tetragonal GeSi₃ in P-4m2, Re_Ge center, alloy with an ordered atomic arrangement by r2SCAN meta-GGA => shortest Re–Si separation, defect charge 0 2.37 angstrom, magnitude of the Re displacement from its lattice site for defect charge 0 0.02 angstrom
3C-silicon carbide in F-43m, Re_C center by r2SCAN meta-GGA => shortest Re–Si separation, defect charge +3 2.26 angstrom, magnitude of the Re displacement from its lattice site for defect charge +3 0.92 angstrom, shortest Re–Si separation, defect charge +2 2.23 angstrom, magnitude of the Re displacement from its lattice site for defect charge +2 0.93 angstrom, shortest Re–Si separation, defect charge +1 2.21 angstrom, magnitude of the Re displacement from its lattice site for defect charge +1 0.95 angstrom